| crystal | system | theory | remark | activation energy from the adsorbed state [eV] | saddle-point energy relative to the separated-reactant asymptote [eV] | Ea,rev (from adsorbed products) [eV] |
|---|---|---|---|---|---|---|
| hydroxylated α-cristobalite SiO2(101) (4.9 OH/nm², single silanols) | etch step (*O)SiF2(CH3) + HF(g) → *OH + SiF3(CH3)(g) (HF breaking the last Si-O back bond), 1.63 nm² cell | HSE06-D3(BJ)//r²SCAN+rVV10 | r2SCAN+rVV10 missed its lab check on barriers | 1.27 | 0.73 | 1.04 |